Computed values

NbSbTe8 (#83), 2/2 SL by PET-OMat-S (machine-learned potential) → volume 32.8 Å^3/atom
Mn6Hg2CN (#123) by GGA-PBE (remark: doubtful) → highest spin magnetic moment among all atomic sites 3.201 Bohr magnetons
PtNiSi2 (#31) by DFT-LDA (remark: doubtful: it includes the strain energy of another functional's geometry) → E_f -0.63 eV/atom
RhNiCu (P3m1) by r2SCAN meta-GGA → total magnetic moment per atom 0.45 μB/atom
BeSiCS, 2D sheet by PBE+D3(BJ) → calculated electronic band gap 0.42 eV
BiSbTe3, sheet, two layers, turned 180°, Te over a deeper Te by HSE06 hybrid DFT (remark: doubtful) → E_vac − E_VBM 4.95 eV
Al2LaYO6 (R-3), 2 + 2 superlattice by MACE-MPA-0 (machine-learned potential) → volume 10.8 Å^3/atom
ordered Ga0.5Al0.5Sb (#156) by revPBE+D3(BJ) → volume 28.4 Å^3/atom
WSSe, sheet, two layers, turned 180°, S over Se by MACE-MPA-0+D3(BJ) (machine-learned potential) → bilayer E_bind per unit area 0.344 J m-2
indium monotelluride, 2D sheet by PBE+D3 → conduction band minimum below the vacuum level 3.80 eV
ZrSnSe2S2 (#35), 2/2 SL by GGA-PBE → DOS within ~0.4 eV of E_F 0.204 states/eV per atom
InGa2AlAs2P2 (Pm), 1 + 1 superlattice by GGA-PBEsol → crystal density 4.504 g cm⁻³, average nearest-neighbor distance ⟨d_NN⟩ 2.423 Å, lattice parameter a 6.923 Å, b 4.000 Å, c-axis length 6.957 Å, ∠(a, c) of the conventional cell 109.3 °
ordered Si0.5Ge0.5 (#51), 2/2 SL by GGA-PBE → volume 21.9 Å^3/atom
MnBi2Te4, 2D sheet, bilayer, 0° twist, Te atop Te by r2SCAN+rVV10 → E_vac − E_VBM 4.86 eV
Cs2CdPbF6 (#166), 2/2 SL by GGA-PBEsol → hole effective mass (harmonic mean over directions) 1.637 m_0
CdMgO2 (P-4m2) by BLYP → conduction-band effective mass 0.24 m_0
HfGeSi2O8 (Pmm2), 2 + 2 superlattice by MACE-MPA-0 (machine-learned potential) → bulk modulus B_0 234 GPa
copper(I) iodide, 2D sheet, 2L, θ = 180°, I atop I by PBEsol+D3(BJ)+SOC → E_vac − E_VBM 4.42 eV
Zn4S2TeSe (P-4m2), 1 + 1 superlattice by GGA-PBE → bulk modulus B_0 58 GPa
MnFeNi2Ge2 (#164), 1/1 SL by GGA-PBE → crystal density 8.306 g cm⁻³, average nearest-neighbor distance ⟨d_NN⟩ 2.436 Å, lattice parameter a 4.076 Å, c-axis length 5.189 Å, average distance from Fe to its 14 nearest neighbors 2.669 Å, average distance from Mn to its 14 nearest neighbors 2.680 Å
hafnium diselenide, 2D sheet, bilayer, parallel stacking, Se above subsurface Se by PBE0@PBE → E_vac − E_VBM 6.26 eV
bismuth selenide, 2D sheet by PBE+D3(BJ) → lattice parameter a 4.118 Å, average nearest-neighbor distance ⟨d_NN⟩ 2.899 Å, geometric thickness (center to center of the outermost atoms) 7.043 Å
Ta2CN (#187), 4/4 SL by GGA-PBE → DOS within ~0.4 eV of E_F 0.474 states/eV per atom
HgZnSeS (R3m), 1 + 1 superlattice by PBEsol+D3 (remark: doubtful) → c44 12.72 GPa, ν_VRH 0.390, longitudinal acoustic velocity (polycrystalline average) 3.553 km/s, transverse wave speed c_T in a polycrystalline solid 1.507 km/s, elastic Debye temperature θ_D 176.8 K